Computed values

An O atom (bonded to 2 In and 1 Zn; 3.37 Å from the defect) at an O vacancy with one H 4.6 Å away (charge -1; as H on metal; the missing O was bonded to 3 In and 1 Zn; the metals nearest to the vacant site are In at 1.7 Å, In at 2.3 Å, In at 2.5 Å, In at 2.5 Å and Zn at 3.5 Å) in amorphous InZnO_x (In/Zn = 1/1) was studied in HSE06 on r2SCAN geometries (remark: such values missed their lab check; a learned potential made the glass; it may ionize in a larger cell; metals trap two of the electrons, and in HSE06 such forms are almost never as stable as charge +1), where its ¹⁷O quadrupolar coupling constant C_Q equals 4.19 MHz.
An O atom (bonded to 3 Ga; 3.58 Å from the defect) at an O vacancy (charge 0; the missing O was bonded to 3 Ga; nearest metals Ga at 1.5 Å, Ga at 1.8 Å, Ga at 2.4 Å, Ga at 2.9 Å and In at 3.6 Å) in amorphous InGaO_x (In/Ga = 1/5) was studied in DFT-r2SCAN (remark: such values missed their lab check; a learned potential made the glass), where its ¹⁷O quadrupolar coupling constant C_Q equals 4.68 MHz and its EFG asymmetry parameter η equals 0.41.
An O atom (bonded to 2 Ga and 1 Zn at 1.84 to 1.95 Å) in amorphous 1:1:2 indium-gallium-zinc oxide (no defects, quench #7) was studied in LAK on r2SCAN geometries (remark: such values missed their lab check; a learned potential made the glass), where its ¹⁷O quadrupolar coupling constant C_Q equals 4.32 MHz.
Within DFT-r2SCAN, an O atom (bonded to 2 In and 1 Ga; 2.96 Å from the defect) at an O vacancy holding two H (charge 0; as two H on metals; the missing O was bonded to 2 In and 1 Ga; nearest metals In at 1.8 Å, In at 2.1 Å, Ga at 2.9 Å, In at 3.2 Å and In at 3.5 Å) in amorphous 10:1:1 indium-gallium-zinc oxide (remark: such values missed their lab check; a learned potential made the glass) is found to have a ¹⁷O quadrupolar coupling constant C_Q of 5.29 MHz and an EFG asymmetry parameter η of 0.35.